First-principles data

PBEsol on HSE06 geometries predicts that a selenium atom occupying an arsenic lattice site neighboring a gallium vacancy defect in GaAs (gallium arsenide) (charge -1, spin 1/2, about Cs symmetry, nucleus: As with 4 Ga at 2.45 to 2.47 Å, 4.16 Å from the atom with the most spin, mean of 2 alike) (remark: probably depends on the cell's size; rough, as it's sensitive to the k-mesh) has a quadrupole coupling eQVzz/h of ⁷⁵As of 10.3 MHz.